CsRbHfO3 (C2/c, No. 15); DD-r2SCANH with spin-orbit coupling; excess of the least direct gap over the band gap by DD-r2SCANH 0.00 eV
ordered Ge0.75Si0.25S2 (P-42m, No. 111); r2SCAN+rVV10; energy of formation -0.46 eV per atom
Cu7Zn2Al (Cmmm, No. 65); r2SCAN meta-GGA; energy above competing phases 4 meV/atom; states at Fermi level 0.27 per eV per atom
AgHg2GaTe4 (I-4, No. 82); r2SCAN+rVV10; free path beyond which half of the heat is carried at 300 K by the Boltzmann equation in r2SCAN 28.3 nm; share of the heat-carrying phonons' scattering that is by four-phonon collisions at 300 K by the Boltzmann equation in r2SCAN 35.4 %